First-principles data

At the PBEsol level, monoclinic CoGe ((001)-plane biaxial strain: +2.4%) shows a D(E) averaged from about 0.2 eV below to about 0.2 eV above E$_F$ of 0.621 states/eV per atom, an energy relative to the unstrained structure of 14.17 meV per atom and a half-trace of the in-plane stress tensor (compression negative) of 7.206 GPa.
According to PET-OMat-S (machine-learned potential), LaAu (Cmcm) ((001)-plane biaxial strain: +1%) (remark: without LO-TO splitting) has a maximum zone-center phonon frequency (no LO-TO splitting) of 108 cm^-1.
At the WC level, SiO$_2$ (I4/mmm) shows a calculated E$_{gap}$ of 6.66 eV. Experiment gives SiO2 (amorphous, fused silica) a band gap of 8.9 eV.
According to PBE, Ba$_2$PbMoO$_6$ (P4/mmm) has a mass density of 7.139 g/cc, an average nearest-neighbor distance ⟨d$_{NN}$⟩ of 2.228 angstrom, a lattice parameter a of 4.263 angstrom, a lattice parameter c of 8.625 angstrom and a mean bond length between the Pb site and its 6 nearest neighbours of 2.231 angstrom.
According to PET-MAD-S 1.6+D3(BJ) (machine-learned potential), YScGaN$_3$ (Cm) ((001)-plane biaxial strain: +1.5%) has an energy relative to the unstrained structure of 6.048 meV per atom and a half-trace of the in-plane stress tensor (compression negative) of 5.291 GPa.
According to PBE+D3(BJ), W2SSe3 (P3m1) has a lattice parameter a of 3.245 angstrom, a lattice parameter c of 12.61 angstrom, a mass density of 9.197 g/cc and an average nearest-neighbor distance ⟨d$_{NN}$⟩ of 2.493 angstrom.
According to PBEsol, ordered Ta$_{0.5}$Nb$_{0.5}$VO$_5$ (P4) (sheared by +1.12% between the [100] and [001] axes) (remark: doubtful) has a hole eff. mass (directional harmonic avg.) of 1.655 m0.
According to PBE, zinc-blende AlAs (F-43m) (+1% biaxial strain in the (001) plane) has a mass density of 3.557 g/cc, an average nearest-neighbor distance ⟨d$_{NN}$⟩ of 2.491 angstrom, a minimum first-shell coordination distance d$_{min}$ of As of 2.491 angstrom, a distance from As to its farthest first-shell neighbor of 2.491 angstrom and a strain component in the direction normal to (001) of -0.954 %. Experiment gives unstrained AlAs (sphalerite, F-43m) a density of 3.732 g/cm³ (293 K, X-ray density).
At the PBEsol level, PtVSi (P6$_3$/mmc) ((0001)-plane biaxial strain: -1.5%) shows a volume of 13.3 Å^3/atom.
At the PBE level, TaW$_3$Si$_8$ (Immm) (remark: doubtful: the average over energy may be far from the value at the Fermi level itself, and can even change the other way) shows a D(E) averaged from about 0.4 eV below to about 0.4 eV above E$_F$ of 0.238 states/eV per atom.
At the PBEsol level, ordered Sn$_{0.75}$Si$_{0.25}$C (P$\bar{4}$3m) ((001)-plane biaxial strain: -0.5%) shows a volume of 14.2 Å^3/atom.
At the revPBE level, TaS (Pnma) (cell parameters taken from VS) shows a D(E) averaged from about 0.4 eV below to about 0.4 eV above E$_F$ of 0.468 states/eV per atom.